Computed values

Calculations on a sheet of ScSbSe2Te with GGA-PBEsol yield a calculated band gap of 1.11 eV.
With GW (G0W0 from PBE), we obtain for sphalerite-type CdSe (external pressure of 2 GPa) a calculated band gap of 1.36 eV. In experiments on CdSe (zincblende, F-43m) at ambient pressure, the band gap is 1.7 eV (300 K).